Simulation summary

C15 LaAl2
functional: B3LYP
E_f: -0.6 eV atom⁻¹
lab value: formation enthalpy -36.1 kcal/mol (298 K)

tetragonal Cs2PdSe8 [I4_1/acd]
functional: HSE06+D3
E_f: -0.6 eV atom⁻¹

monoclinic ThC2
functional: vdW-DF2
E_f: -0.4 eV atom⁻¹
lab value: formation enthalpy -117.2 kJ/mol (monoclinic, 298 K)

monoclinic MgGa2S4 [C2/c]
functional: revPBE
E_f: -0.9 eV atom⁻¹

cubic Ag3PO4 [P-43n]
functional: vdW-DF2
E_f: -1.2 eV atom⁻¹
lab value: formation enthalpy -988.31 kJ/mol, or -1.2804 eV/atom

orthorhombic LiEuPSe4 [Ama2]
functional: r2SCANh
E_f: -1.1 eV atom⁻¹

triclinic Hg7InS6Cl5 [P-1]
functional: LDA
E_f: -0.5 eV atom⁻¹

matlockite-type BaClF
functional: SCAN
E_f: -3.7 eV atom⁻¹